DFT results

At the rev-vdW-DF2 level, HCHO* → CH2* + O* on Ru(0001) precovered with 2.9 tmm nm⁻² (1.02 nm² cell, tmm: trimethylenemethane) shows a C-O distance in the transition state (breaking bond) of 1.84 Å, a magnitude of the transition state's imaginary frequency (rigid slab) of 583 cm-1, a net Bader charge on the adsorbate in the transition state of -0.93 e and a zero-point correction to the forward barrier of -0.05 eV. According to LDA, polar orthorhombic (Pca21) ZrO2 with uncompensated vacancies on 1.56% of the O sites ((111) film at 0% biaxial strain, Zr32O63 cell, uniform polarization reversal through the tetragonal structure) (remark: the same calculation in r2SCAN+rVV10 missed its lab check; real films switch at far lower fields) has an intrinsic coercive field from the path's steepest slope (forward) of 11.1 MV/cm and an intrinsic coercive field from the path's steepest slope (backward) of 11.5 MV/cm. According to r²SCAN, a Ga atom (bonded to 5 O; 2.65 Å from the defect) at interstitial H (charge +1; as a hydroxyl; nearest metals Ga at 2.4 Å, Ga at 2.7 Å, Ga at 3.1 Å, Ga at 3.3 Å and Ga at 3.3 Å) in amorphous Ga2O3 (remark: not checked against measurements; a learned potential made the glass; without the cell's charged background, about 0.2 eV higher per unit of positive charge; with the core hole its sign may differ) has an initial-state Ga 1s binding-energy shift (relative to its element's mean in the defect-free film) of 0.34 eV and an initial-state Ga 1s binding-energy shift (relative to the same atom without the defect) of 0.08 eV. According to rev-vdW-DF2, an ordered monolayer of the phosphonic acid C11H25O3P (R-PO(OH)2 → RPO3H* + ½ H2, R = undecyl) on pristine Au(111) (3.92 molecules/nm², 2 per cell) (remark: this kind of calculation missed its lab check; without the herringbone reconstruction) has a monolayer thickness (from the uncoated surface's top atom to the molecules', not counting H) of 13.5 Å. At the r2SCAN on r2SCAN+rVV10 geometries level, the adsorbed product of the step O-WF5* + AlMe3 → O-WMeF4* + AlMe2F (earlier: WF6 binds at O-H and loses F as HF) on hydroxylated α-cristobalite SiO2(101) (single silanols, 4.9 OH/nm²) (areal coverage of 0.61 per square nanometer) (remark: the product may have lower forms) shows a shift of the vacuum level by the adsorbate (relative to the adsorbate-free surface) of 0.13 eV. According to DD-PBE0 on HSE06 geometries, Os at the Si position (OsSi) in β-silicon nitride (charge -1, spin 1/2, about Cs symmetry, nucleus: Os with 5 N at 1.89 to 2.46 Å, part of the defect and with the most spin) has a net spin on the atom (in its Voronoi cell) of 0.655 electrons. At the r2SCAN ΔSCF on HSE06 geometries level, a Si atom (bonded to 4 Si at 2.34 to 2.62 Å; 2.1 Å from the defect's centre; 3.4 Å into the Si0.75Ge0.25 from the interface) at a Ge vacancy (charge -1; spin moment 1 μB; 2.1 Å into the Si0.75Ge0.25 from the interface) in a stack of SiO2-capped Si0.75Ge0.25(001) pseudomorphically strained to silicon (remark: atoms' shifts narrowly missed their lab check; one small model of the interface; the alloy is an ordered stand-in; the mean of any spin-split line; the frozen core made Si's shifts 12% too large in test molecules) shows a core-level Si 2p binding-energy shift (relative to the mean line inside the Si0.75Ge0.25 without the defect) of -0.87 eV. At the LAK on r2SCAN geometries level, an O atom (neighbours In at 2.01 Å (which has 5 O), In at 2.08 Å (6 O); 3.85 Å from the defect) at an O vacancy (charge +2; the missing O was bonded to 2 In and 1 Ga; nearest metals Ga at 1.3 Å, In at 2.4 Å, In at 2.5 Å, Zn at 2.9 Å and In at 3.3 Å) in amorphous multicomponent oxide with In, Ga and Zn cations in a mole ratio of 10:1:1 (remark: such values missed their lab check; a learned potential made the glass; includes a lasting rearrangement of the glass) shows a quadrupole coupling C_Q of ¹⁷O of -4.99 MHz and a field-gradient asymmetry η of 0.82. At the DD-RSH-CAM level, Fe at the Si position (FeSi) in tetragonal HfSiO4 (hafnium silicate) (I4_1/amd, tetragonal) (remark: less sure for a partly filled d or f shell; this method missed its lab check) shows a transition level above valence band (+2/+1) of 1.02 eV, a transition level below conduction band (+2/+1) of 7.87 eV, a transition level above valence band (+1/-1) of 1.77 eV, a transition level below conduction band (+1/-1) of 7.12 eV, a transition level above valence band (-1/-2) of 6.60 eV and a transition level below conduction band (-1/-2) of 2.30 eV. According to rev-vdW-DF2, CH2OH* on CH2CHCHCH2-precovered Mo(110), 1.8 CH2CHCHCH2 nm⁻² (slab area 1.12 × 10⁻¹⁴ cm² per cell) (remark: this method missed its lab check on clean surfaces; the layer has a lower arrangement that the search missed) has a formation energy (against CH4(g), H2O(g) and H2(g)) of 0.54 eV and a change in adsorption energy from the clean surface (positive if weaker) of 0.06 eV. According to HSE06, Sn on Ga's site next to a vacancy of In in InGaZnO4 (P2/m) (with its cations ordered, on the In site with 6 O neighbours at a mean 2.19 Å, net spin 1 μB at charge -1 and 0 μB at charge -2) (remark: the same atoms are lower as another defect) has a transition level above valence band (-1/-2) of 1.22 eV and a transition level below conduction band (-1/-2) of 1.80 eV. At the r2SCAN+rVV10 level, a lone Cu adatom on Cu(111) capped with one pseudomorphic Pd monolayer (remark: the adatom is metastable, as it's lower once it enters or rearranges the surface; the adatom is partly embedded, or the surface buckles under it; the added element's arrangement is assumed) shows an energy change on exchange with a surface atom of -0.263 eV. According to HSE06, F on O's site next to Ga on Al's site in α-Al2O3 (R-3c) (charge 0, spin 1/2, about C1 symmetry, nucleus: O with 3 Al at 1.82 to 1.94 Å and 1 Ga at 1.93 Å, 1.93 Å from the atom with the most spin) (remark: this charge is never the stable one) has a principal ¹⁷O hyperfine value (smallest in size) of -92.5 MHz, a principal ¹⁷O hyperfine value (middle in size) of -92.5 MHz, a principal ¹⁷O hyperfine value (largest in size) of -132 MHz and a core-polarization part of the isotropic ¹⁷O hyperfine coupling of 9.27 MHz. At the r²SCAN level, the Ta–La complex (TaHf–LaHf) in HfZrO4 (HZO) (Pc, monoclinic) (polar orthorhombic phase, Hf and Zr in alternate (001) planes, charge -2, atom: Zr with 8 O at 2.04 to 2.40 Å, 3.6 Å from the defect) (remark: the ground state's spin is unsure) shows a Bader charge of Zr (ground state) of 2.66 e. At the r²SCAN level, the 16 O atoms (those within 4 Å of the defect) at an O vacancy with one H 2.5 Å away (charge -1; as H on metal; the missing O was bonded to 2 Ga and 1 Zn; the metals nearest to the vacant site are Ga at 1.4 Å, Zn at 1.6 Å, Ga at 2.9 Å, Ga at 3.4 Å and Zn at 3.4 Å) in amorphous In-Ga-Zn oxide (In:Ga:Zn = 2:3:1) (remark: not checked against measurements; a learned potential made the glass; metals trap two of the electrons, and in HSE06 such forms are almost never as stable as charge +1; without the cell's charged background, about 0.2 eV higher per unit of positive charge) shows a mean initial-state O 1s binding-energy shift (relative to the same atoms without the defect) of -0.13 eV. At the transition-state theory on r2SCAN+rVV10 level, a single silver atom on the (0001) face of zinc (remark: this method missed its lab check on barriers; only a scale, as the barrier is under 3 kT) shows a rate per path of hopping in the easiest direction (25 °C) of 1.8e+11 s⁻¹, a rate per path of hopping in the easiest direction (100 °C) of 2.7e+11 s⁻¹, a rate per path of hopping in the easiest direction (250 °C) of 4.1e+11 s⁻¹ and a rate per path of hopping in the easiest direction (400 °C) of 5.2e+11 s⁻¹. At the HSE06 level, Hf at the Ge position (HfGe) in α-quartz germanium dioxide (N↑ − N↓ equivalent to 1 μB at q = +1 and 0 μB at q = 0) (remark: such barriers missed their lab check, and real ones can be far lower) shows a classical capture barrier from the configuration-coordinate curves (electron capture at charge +1) of 2.49 eV. At the rev-vdW-DF2 level, out-diffusion of N toward the Si-terminated hexagonal MoSi2(10-11) surface (least tightly bound of 4 adsorbed N per cell (5.6 per nm²), returning to its most stable surface site from its most stable site up to 2.15 Å below, with the others kept on the surface) (remark: not checked against measurements; the layer reconstructs the surface, and other reconstructions may be lower; metastable, as a structure with another adatom moved lies lower; a whole plane shifted sideways, so it may depend on the slab's size; a lower route may have been missed; the saddle leads to a state with another adatom moved; not the effective barrier, as the route passes a lower minimum that would trap the atom) shows an energy of the saddle point relative to the starting site (without zero-point energy) of 0.78 eV. At the RPBE//rev-vdW-DF2 level, SiHCl2 adsorbed on Si-terminated CoSi2(111) precovered with 2.7 Me-amd per nm² (1.49 nm² cell, Me-amd: N,N'-dimethylacetamidinate) (remark: the same calculation in rev-vdW-DF2 missed its lab check on clean surfaces; the layer has a lower arrangement that the search missed) shows a formation energy (against HCl(g), SiH4(g) and H2(g)) of -1.18 eV. According to HSE06, nitrogen vacancy (V_N) in the vicinity of the HfO2/GaN(0001) interface (d = 4.1 Å from interface 1 into GaN, (0001) Ga-face of GaN abutting HfO2, NN: 4 Ga) (remark: one site in one model) has a net spin moment (charge state +1) of 0.00 μB and a shortest distance across the vacancy, Ga-Ga (charge state +1) of 3.17 Å. At the r2SCAN+rVV10//rev-vdW-DF2 level, the reaction SiH4* → SiH3* + H* on Si-terminated MnP-type RhSi(011) (axes b < a < c) precovered with 15.2 Si per nm² (1.58 nm² cell) (remark: the same calculation in rev-vdW-DF2 missed its lab check on clean surfaces' barriers; it binds differently on the clean surface) shows an energy of the transition state less that on the clean surface, both relative to the gas of 0.71 eV. At the r²SCAN level, Co at the La position (CoLa) in hexagonal lanthanum oxide (P-3m1, trigonal) (N↑ − N↓ equivalent to 4 μB at q = 0 and 3 μB at q = -1) (remark: the host also self-traps holes; such barriers missed their lab check, and real ones can be far lower) shows a Marcus capture barrier (hole capture at charge -1) of 0.12 eV. According to PBEsol on HSE06 geometries, the F–Ca complex (FO–CaHf) in monoclinic hafnium oxide (P2_1/c, monoclinic) (charge 0, spin 1/2, on the O site with 3 Hf at a mean 2.08 Å, about C1 symmetry, nucleus: O with 2 Hf at 2.04 to 2.12 Å, 1 O at 2.13 Å and 1 Ca at 2.35 Å, with the most spin) (remark: this charge is never the stable one) has an isotropic ¹⁷O hyperfine coupling a of -29.8 MHz, an axial ¹⁷O hyperfine coupling b (A∥ = a + 2b) of -78.5 MHz, a quadrupole coupling eQVzz/h of ¹⁷O of -8.12 MHz and a net spin on the atom (in its Voronoi cell) of 0.508 electrons. According to r2SCAN molecular dynamics, the recoil ejection of SiHBr2 from the surface of clean Si(100)-p(2×2) (buckled dimers) + 6.8 HBr/nm² (1.18 nm² cell, 0 K, one simulation of a 3.642 eV kick along the outward normal to the whole SiHBr2 unit, which is anchored by 1 Si-Si bond and whose Si sits 1.29 Å below the top atom) has a greatest force pulling the SiHBr2 back of 1.98 eV/Å, a rise of the SiHBr2 at the greatest force of 1.50 Å, an angle of its flight from the normal (as the SiHBr2 comes clear) of 37 degrees, a kinetic energy of its lateral motion (as the SiHBr2 comes clear) of 0.03 eV, a kinetic energy of its rotation and vibration (as the SiHBr2 comes clear) of 0.06 eV and a kinetic energy of the slab (as the SiHBr2 comes clear) of 0.64 eV. At the PBEsol on r2SCAN+rVV10 geometries level, a shorted HfO2-based FeCAP (Pca21 phase, (001) orientation) with NiSi2(001) electrodes terminated by silicon (single-domain film of 8 cation layers, abrupt interfaces, fluorite NiSi2 coherently strained to the film, cubic fluorite as the polarization reference) (remark: the same calculation in r2SCAN+rVV10 missed its lab check; the electrode is strained by up to 6.7%; an electrode reconstructed; includes any change in the interface's bonding) shows a change in the electron barrier on polarization switching (pointing away from the electrode minus toward it) of 0.09 eV. At the harmonic transition-state theory on rev-vdW-DF2 level, the reaction Zr(CH3O)(MeCp)* → Zr(MeCp)* + CH3O* on Si-terminated ZrSi2(021) (axes c < a < b) (remark: this method missed its lab check on barriers) shows a log10 of the forward rate constant in s⁻¹ (200 °C) of 5.9, a log10 of the forward rate constant in s⁻¹ (300 °C) of 7.2, a log10 of the forward rate constant in s⁻¹ (400 °C) of 8.1 and a log10 of the backward rate constant in s⁻¹ (300 °C, per site at unit coverages) of 3.8. At the rev-vdW-DF2 level, the band of the antisymmetric deformation of CH3 bonded to N (the higher in wavenumber of 2 such; 2 modes per cell) at the reacting site before the step SiMe3* → SiMe2* + Me* (earlier: SiMe3(NMe2) dissociates at its bond to NMe2) on bare Ir(111) surface (computational cell 1.0 nm² in area) (remark: not checked against measurements) shows an infrared intensity (per cell, field normal to the surface) of 1.0 km/mol. According to r²SCAN, a Ga atom (bonded to 4 O at 1.81 to 1.88 Å) in amorphous oxide of In and Ga in the atomic ratio 2:1 (defect-free, melt-quenched sample 7) (remark: such values missed their lab check; a learned potential made the glass) has a quadrupole coupling C_Q of ⁷¹Ga of 13.9 MHz and a field-gradient asymmetry η of 0.43. According to r²SCAN, Gd-doped wurtzite GaN with Gd on 33.3% of cation sites (uniform switching path through layered-hexagonal, (0001) film, ε_biax = 0%, one quasirandom Ga32Gd16N48 cell) (remark: not checked against measurements) has a switching barrier of 343.9 meV per formula unit and an energy of the reversed state relative to the start, with the dopants left in place of 1.2 meV per formula unit. According to LAK on r2SCAN geometries, an O atom (bonded to 4 In; 3.61 Å from the defect) at interstitial H (charge -1; as a hydroxyl; nearest metals In at 2.6 Å, In at 2.7 Å, In at 2.8 Å, In at 3.5 Å and In at 3.6 Å) in amorphous In2O3 (remark: such values missed their lab check; a learned potential made the glass; the structure isn't a minimum in HSE06; it may ionize in a larger cell; metals trap two of the electrons, and in HSE06 such forms are almost never as stable as charge +1; includes a lasting rearrangement of the glass; the sign means little, as η is near 1) has a quadrupole coupling C_Q of ¹⁷O of -2.38 MHz. At the HSE06 level, an Al atom (bonded to 2 O at 1.78 to 1.84 Å, 1 C at 2.00 Å and 1 Al at 2.49 Å; 2.0 Å from the defect's centre; 1.1 Å into the amorphous Al2O3 from the interface at the C face (000-1) of 4H-SiC) at an O vacancy (charge -2; 1.8 Å into the amorphous Al2O3 from the interface at the C face (000-1) of 4H-SiC) in a stack of 4H-SiC(0001) with an overlayer of Al2O3 (remark: one small model of the interface) shows an intrinsic-atomic-orbital (IAO) charge of Al (ground state) of 0.78 e. At the r2SCAN on PBEsol geometries level, randomly placed Zn atoms on Si sites in NiSi (Pnma) (12.0 per 100 lattice sites, or 24% of the Si sites) (remark: a cell changed shape, which a film might not allow) shows a density of states at the Fermi level of 0.26 states/(eV atom).